hydroxylated anatase TiO2(001), with 4.7 terminal OH per nm², surface Ti atom (bonded to 6 O; 1.5 Å below the adsorbate-free surface's top heavy atom) beside reacted NF3 (split into NO (with O from the slab, with no bond to the surface) and 3 × F (on Ti)), coverage 0.78 per nm² by HSE06 ΔSCF on r2SCAN+rVV10 geometries (remark: its lab check passed, but had no case like this; the real surface's full reconstruction is left out; other products may be lower; less sure for a transition metal in a compound) -> ΔBE(Ti 2p3/2) vs. the substrate peak -0.12 eV